Calculated properties

With r²SCAN+rVV10, we obtain for Cs3Sr2Ni8Ge8 (P4/mmm, No. 123) a cell volume per atom of 23 Å3/atom.

With DFT (r2SCAN), we obtain for CsSc4Ir12Be2Ge2 (I4/mmm, No. 139) a cell volume per atom of 17 Å3/atom.

Calculations on Ga(OH)2F (P2_1/c, No. 14) with vdW-DF3-opt2 yield a cell volume per atom of 9 Å3/atom.

With DFT (r2SCAN), we obtain for CsGaSe2 (C2/c, No. 15) a cell volume per atom of 35 Å3/atom.

With DFT (r2SCAN), we obtain for Bi7Cu8GeS16 (Pm) a cell volume per atom of 22 Å3/atom.

Calculations on Ag3AuRu2(SO4)6 (C2/m, No. 12) with DFT (r2SCAN) yield a cell volume per atom of 13 Å3/atom.

With r²SCAN+rVV10, we obtain for Zr2SnN4 (Fd-3m, No. 227) a cell volume per atom of 13 Å3/atom.

Calculations on Cs2CuNbTe4 (Fddd, No. 70) with r²SCAN+rVV10 yield a cell volume per atom of 39 Å3/atom.